Computed values

Within TASK on r2SCAN+rVV10 geometries, (001)-oriented polar orthorhombic Hf₀.₅Zr₀.₅O₂ (space group Pca2_1) between short-circuited (110)-oriented tungsten electrodes (8 cation planes thick, ordered alloy, bcc W strained to fit the film, abrupt single-domain model, polarization counted from cubic fluorite, with Nb in place of the metal of the electrode's first plane at its top interface, polarized toward the top interface) (remark: not checked against measurements) is found to have an out-of-plane electric field in the film (negative when opposite to the polarization) of -1.8 MV/cm.
gaseous ZrCl2(NMe2)2 (name: dichlorobis(dimethylamido)zirconium) was studied in G0W0@ωB97X-D3(BJ)//ωB97X-D3(BJ) (remark: not checked against measurements), where its vertical ionization energy from occupied level 7 (counted from the HOMO, degenerate levels as one) equals 11.9 eV, its vertical ionization energy from occupied level 8 (counted from the HOMO, degenerate levels as one) equals 12.1 eV, its vertical ionization energy from occupied level 9 (counted from the HOMO, degenerate levels as one) equals 12.4 eV, its vertical ionization energy from occupied level 10 (counted from the HOMO, degenerate levels as one) equals 13.6 eV, its vertical ionization energy from occupied level 11 (counted from the HOMO, degenerate levels as one) equals 14.3 eV and its vertical ionization energy from occupied level 12 (counted from the HOMO, degenerate levels as one) equals 15.5 eV.
An O atom (bonded to 3 In; 3.13 Å from the defect) at an O vacancy (charge 0; the missing O was bonded to 2 In and 2 Ga; nearest metals In at 2.0 Å, Ga at 2.0 Å, Ga at 2.4 Å, In at 2.9 Å and In at 3.4 Å) in a-InGaO (In:Ga = 1:1) was studied in r2SCAN (remark: not checked against measurements; a learned potential made the glass; with the core hole its sign may differ), where its initial-state O 1s binding energy relative to the average for oxygen in the defect-free film equals -0.31 eV and its initial-state O 1s core-level shift (CLS) from the same atom's binding energy in the pristine structure equals -0.12 eV.
An O atom (bonded to H and C, and to Hf of the surface) of intact adsorbed MeOH on hydroxylated (1̄11) facet of m-HfO₂ bearing 2.3 terminal and 2.3 bridging OH groups plus 2.3 adsorbed H₂O per nm² (coverage 0.76 per nm²) was studied in r2SCAN on r2SCAN+rVV10 geometries, where its O Bader charge (ground state) equals -1.26 e, its QTAIM charge of O in the presence of the core hole, including the hole's charge equals -0.81 e and its gain in QTAIM electron population of the adsorbate due to the core hole (exaggerates the charge transfer) equals 0.17.
Within HSE06 ΔSCF on r2SCAN geometries, a Zn atom (with a share of the trapped electrons; neighbours O at 1.95, 1.96 and 2.01 Å; nearest metal In at 2.77 Å; 2.07 Å from the defect) at an O vacancy (charge 0; the missing O was bonded to 2 In and 2 Zn; nearest metals In at 1.7 Å, Zn at 1.9 Å, Zn at 2.1 Å, In at 2.9 Å and Zn at 3.2 Å) in a-InZnO (In:Zn = 1:5) (remark: not checked against measurements; a learned potential made the glass; it may ionize in a larger cell) is found to have a Zn 2p core-level binding energy shift relative to the Zn average in the defect-free film of -0.05 eV.
Within HSE06 on r2SCAN geometries, an O atom (bonded to 1 In, 2 Ga and 1 Zn; 2.51 Å from the defect) at interstitial H (charge +1; as a hydroxyl; nearest metals Ga at 2.4 Å, Ga at 2.5 Å, Zn at 2.9 Å, In at 3.1 Å and Ga at 3.2 Å) in amorphous In-Ga-Zn-O (In:Ga:Zn = 1:2:1) (remark: such values missed their lab check; a learned potential made the glass) is found to have a ¹⁷O quadrupole coupling constant (C_Q) of -2.30 MHz.
A Si atom (in C4H12N2Si; bonded to H and 2 N, and to N of the surface) of the adsorbed product of the step N-SiH(NMe2)2* + H → N-SiH(NMe2)(NMeCH2)* + H2 (earlier: SiH(NMe2)3 binds at N-H and loses NMe2 as HNMe2) on β-Si₃N₄(0001) surface with 6.0 NH₂ and 6.0 NH groups per nm² (coverage 0.67 per nm²) was studied in PBEsol ΔSCF on r2SCAN+rVV10 geometries (remark: not checked against measurements; the product may have lower forms), where its Si 2p3/2 core-level binding energy shift relative to Si bonded to H and 3 N in SiH(NMe2)3 vapor equals -1.03 eV.
Within HSE06, Sn_W with adjacent adsorbed H in monolayer 2H-WSe₂ without substrate (remark: the same atoms are lower as another defect; such values missed their lab check) is found to have a (+/0) thermodynamic transition level above the valence band edge of 0.29 eV, a (+/0) thermodynamic transition level below the conduction band edge of 1.78 eV, a (+1/0) charge transition level relative to the vacuum level of -5.18 eV, a (0/−) thermodynamic transition level above the valence band edge of 1.06 eV, a (0/−) thermodynamic transition level below the conduction band edge of 1.02 eV and a (0/-1) charge transition level relative to the vacuum level of -4.41 eV.
Within ωB97X-D3(BJ), the transition state of the gas-phase reaction Ru(acac)2(CO) + SiH3OH → RuH(OSiH3)(acac)2(CO) (singlet path; second reactant: a molecular model of a lone silanol, in its smallest model; surface modeled: silica; acac: acetylacetonate) is found to have a length of the breaking H–O bond of 2.67 Å, a Mayer bond order of the scissile hydrogen–oxygen bond of 0.00, a Ru-H distance (forming bond) of 1.62 Å, a BO_Mayer(Ru–H) of the forming bond of 0.57, a Ru-O distance (forming bond) of 2.00 Å and a BO_Mayer(Ru–O) of the forming bond of 0.74.
one C atom on freestanding graphene bearing a divacancy whose 4 pore-rim carbon atoms have been exchanged for N was studied in HSE06-D3(BJ) on r2SCAN+rVV10 geometries (remark: r2SCAN+rVV10 missed the one such barrier measured; changing places with one of the sheet's atoms may be far easier; partly strain, at r2SCAN+rVV10's lattice constant), where its transition-state energy ETS for penetration (isolated-atom reference) equals -5.30 eV and its ΔETS (permeation, pristine-sheet adatom reference) equals -4.33 eV.
gaseous BMe2(dmp) (name: (3-dimethylaminopropyl)dimethylborane) was studied in ωB97M-V without VV10//ωB97X-D3(BJ), where its dipole moment equals 4.09 D.
A surface Pt atom (bonded to 9 Pt, and to Si of the adsorbate; 0.1 Å above the adsorbate-free surface's top heavy atom; one of 2 alike) beside reacted SiH2I2 (split into SiH (on Pt), H (on Pt) and 2 × I (on Pt)) on adsorbate-free Pt(111) (coverage 0.94 per nm²) was studied in r2SCAN on r2SCAN+rVV10 geometries (remark: other products may be lower), where its Pt Bader charge (ground state) equals -0.48 e, its QTAIM charge of Pt in the presence of the core hole, including the hole's charge equals -0.34 e and its spread of the Pt 4f7/2 initial-state shifts across like atoms (highest minus lowest) equals 0.08 eV.
Within optB88-vdW//rev-vdW-DF2, the reaction Al(CH3CH(CH2)CH3)2* + Ni(tmeda)Cl2* → Al(CH3CH(CH2)CH3)2Cl* + Ni(tmeda)Cl* on Al-terminated Ni2Al3(10-11) (tmeda: tetramethylethylenediamine) (remark: this method puts whole depositions too far uphill) is found to have a ΔrE for separately adsorbed species of -0.50 eV.
Within optB88-vdW//rev-vdW-DF2, BOC(CH3)(CHC(CH3)(O)) adsorbed on Ir(100) (remark: the same calculation in rev-vdW-DF2 missed its lab check) is found to have a formation energy ΔEf with respect to gaseous BH₃, H₂O, CH₄ and H₂ of 1.08 eV.
Within ωB97X-D3(BJ), the reactant complex of the gas-phase protolysis MoCp2Cl2 + N2H4 → Mo(NH2NH)CpCl2 + CpH (singlet) is found to have a H–C separation for the bond created by the reaction of 3.00 Å and a Mayer bond order of the new H–C bond made by the reaction of 0.00.
Within RPBE on rescaled PBEsol geometries, the molybdenum impurity atom on the (111) facet of Rh in Fm3̄m, no. 225 (unreconstructed, with the B step (close-packed, with a triangular microfacet), on the vicinal (332) surface with terraces 12.3 Å wide, one Mo per 8.0 Å of step, with Mo in place of a top-layer Rh atom in the terrace's middle) is found to have a Mo magnetic moment of 0.0 Bohr magnetons.